Simulation summary

Compound, Space group, Case, Functional, Result
ordered InP0.5Sb0.5, #156, -, MACE-MPA-0 (machine-learned potential), shear modulus (Hill average) 19.38 GPa; Young's modulus (Hill average) 51.35 GPa; elastic constant C11 74.57 GPa; elastic constant C12 39.89 GPa; elastic constant C13 30.29 GPa; elastic constant C33 90.16 GPa
Ba3SrHf2S8, C2, -, DFT-HSE06, calculated band gap 3.90 eV
MoS3 (molybdenum trisulphide), #74, "biaxial ε_∥ = -1%, (001) plane", DFT-r2SCAN, "density of states within about 0.2 eV of the Fermi level 0.687 states/eV per atom; energy relative to the unstrained cell 2.292 meV/atom; mean in-plane stress, positive in tension -1.774 GPa"
Mg3BN3 (magnesium boronitride), #123, -, DFT (LDA), formation energy -1.06 eV/atom